Simulation summary

Q: What does LDA give for the (010) surface plane of cotunnite SrF₂ (film thickness 5.7 Å)?
A: The CBM depth below vacuum is 1.6 eV.

Q: What does PBE give for a free-standing 2D crystal of monoclinic Hf₂ZrS₆ [C2/m] (2 ML)?
A: The CBM depth below vacuum is 5.3 eV.

Q: What does revPBE give for the (11-20) surface of CuPt-ordered Ga2PAs [R3m] (8.0 Å film)?
A: The CBM depth below vacuum is 3.8 eV.

Task: estimate the PBEsol result for the (001) surface of wolframite InTaO4 [P2/c] (7.8 Å film).
Answer: CBM depth below vacuum 4.0 eV

Task: estimate the PBE+D3(BJ) result for a sheet of InGa5Te6 [Cm] (1 layer).
Answer: CBM depth below vacuum 3.6 eV

Q: What does r²SCAN give for the (0001) surface plane of rhombohedral InCu₃O₂ [R3̄m] (film thickness 9.7 Å)?
A: The CBM depth below vacuum is 4.4 eV.

Task: estimate the rSCAN result for the (110) surface plane of cubic LiH [Fm3̄m] (film thickness 7.0 Å).
Answer: CBM depth below vacuum 1.0 eV

Q: What does MS2 give for the (110) surface of zinc-blende GaAs [F-43m] (12.2 Å film)?
A: The CBM depth below vacuum is 4.0 eV.
When the (110) surface of GaAs (F-43m) is measured, the electron affinity is 4.07 eV (single crystal, (110) face, photoelectric threshold minus gap).

Q: What does PBE give for the (112̄0) surface plane of trigonal CaTiO₂Te [P3m1] (film thickness 7.3 Å)?
A: The CBM depth below vacuum is 3.3 eV.

Q: What does r2SCAN+rVV10 give for a free-standing 2D crystal of rhombohedral GeBi₂Se₂Te₂ [R3m] (2 ML) (remark: doubtful)?
A: The CBM depth below vacuum is 5.2 eV.

Q: What does PBEsol give for a free-standing 2D crystal of orthorhombic WMoTe₄ [Pmma] (3 ML)?
A: The CBM depth below vacuum is 3.9 eV.

Task: estimate the PBEsol result for the (001) surface plane of bronze-phase TiO₂ (film thickness 6.3 Å).
Answer: CBM depth below vacuum 4.4 eV
In experiments on TiO2 (phase not stated), the electron affinity is 4.1 eV.

Task: estimate the HSE06@PBE result for a free-standing 2D crystal of monoclinic In₄Ga₂Se₅S [Cm] (2 ML) (remark: doubtful).
Answer: CBM depth below vacuum 4.2 eV

Task: estimate the PBEsol+D3 result for the (112̄0) surface plane of rhombohedral InAlO₃ [R3c] (film thickness 10.3 Å).
Answer: CBM depth below vacuum 4.8 eV

Task: estimate the r2SCAN+D3(BJ) result for a free-standing 2D crystal of 2H-WSSe (2 ML) (remark: doubtful).
Answer: CBM depth below vacuum 4.8 eV

Q: What does SCAN give for a free-standing 2D crystal of SnSb₂Te₄?
A: The CBM depth below vacuum is 4.3 eV.